Calculated properties

Si-O scission by HF2⁻ (aqueous, HSQ cluster model SiH(OSiH3)2-OSiH3), plus 3 explicit H2O, etchant conc. 1 M, proceeding associatively by ωB97M-V/SMD//B3LYP-D4 (remark: this method missed its lab check; no saddle was found, so a constrained structure stands in for it) -> electronic energy ΔE of the first TS (formation of the silicon-fluorine bond) with the isolated reactants as zero -30.8 kJ mol⁻¹
splitting of the germanium model compound GeH2(GeH3)-GeH3 at the Ge-Ge bond by the HF2⁻ anion in water, with 6 extra water molecules treated explicitly, 1 mol L⁻¹ etchant, direct pathway involving no adduct by ωB97M-V/SMD//B3LYP-D4 (remark: this method missed its lab check; no saddle was found, so a constrained structure stands in for it) -> electronic energy of the first transition state relative to the separated reactants (Ge-F forms, Ge-Ge breaks and 2 H transfers) 103.6 kJ/mol
cleavage of the Ge-H bond of GeH(SiH3)2-H (a cluster model of SiGe) by OH⁻ with N(CH3)4⁺ in aqueous solution, explicit solvation by 3 extra waters, 1 molar etchant in preassociated form, direct channel, not via an adduct by ωB97M-V/SMD//B3LYP-D4 (remark: this method missed its lab check; no saddle was found, so a constrained structure stands in for it) -> first transition-state electronic energy relative to the reactant asymptote (Ge–O formation, Ge–H scission) 78.7 kJ mol⁻¹